| crystal | space group | system | functional | remark | result |
|---|---|---|---|---|---|
| CH3OH(ads) → CH3O(ads) + H(ads) on Mo(110) at a F precoverage of 7.1 nm⁻² | - | cell cross-section 1.12 nm^2 | harmonic transition-state theory on rev-vdW-DF2 | this method missed its lab check on clean surfaces' barriers; the barrier may be too high, as the path starts above the reactants' lowest state; the layer rearranges into a higher form than its reference, and a lower one may exist | log10 k_f(200 °C) in s⁻¹ 9.0; log10 k_f(300 °C) in s⁻¹ 9.8; log10 k_f(400 °C) in s⁻¹ 10.4; log₁₀(k_−1/s⁻¹), reverse step, per site with θ = 1 for each reacting adsorbate, T = 300 °C -0.9 |
| hexagonal Ti | P6_3/mmc, No. 194 | random distribution of interstitial hydrogen, concentration of 6.2 per 100 host sites, no thermal vibrations, isotropic average | PBEsol + Kubo-Greenwood | not checked against measurements; the extrapolation to zero broadening is over 20% unsure; may be somewhat high, as the method gives the perfect crystal a resistivity too | electrical resistivity in the T → 0 limit 31.3 μΩ·cm; residual resistivity per unit defect concentration 5.0 μΩ cm per % of sites |